Si(100)-(2×1) with one H on each dimer atom and adsorbed H2S, undissociated, 0.85 molecules/nm² by RPA@PBEsol//r2SCAN+rVV10 (remark: not checked against measurements) -> adsorbate binding energy E_b (more negative = stronger binding) -0.14 eV
Hf(NEtMe)4 adsorbed on amorphous SiO2 with 2.1 OSiMe3 and 2.1 OH per nm², coverage 0.69 per nm², intact by HSE06-D3//r2SCAN+rVV10 (remark: not checked against measurements; one small patch, and a learned potential made the glass; the surface is metastable, as it has a lower form) -> adsorbate binding energy E_b (more negative = stronger binding) -1.01 eV
AlMe3 adsorbed on aminated monoclinic HfO2(001), with 3.8 bridging NH2 and 3.8 bridging OH per nm², undissociated, 0.95 molecules/nm² by RPA@PBEsol//r2SCAN+rVV10 (remark: not checked against measurements; counts from the monomer, though the vapour can be largely dimers; the surface is metastable, as it has a lower form) -> adsorbate binding energy E_b (more negative = stronger binding) -1.32 eV
InMe3 adsorbed on amorphous Al2O3 with 7.2 F per nm², coverage 0.90 per nm², intact by rev-vdW-DF2//r2SCAN+rVV10 (remark: not checked against measurements; one small patch, and a learned potential made the glass; the surface is metastable, as it has a lower form; at best metastable, as a reacted form is lower in r2SCAN+rVV10; a bond of the surface opens) -> adsorbate binding energy E_b (more negative = stronger binding) -0.85 eV